LAK on r²SCAN geometries run on melt-quenched amorphous InGaZnO4 (quench rate 3 K/ps), Ga atom (bonded to 4 O; 3.61 Å from the defect) at an O vacancy (charge 0; the missing O was bonded to 3 In; nearest metals In at 1.7 Å, In at 2.1 Å, In at 2.4 Å, Ga at 2.9 Å and Ga at 3.5 Å) (remark: such values missed their lab check; a learned potential made the glass) finished: ⁷¹Ga QCC (C_Q) = 12.1 MHz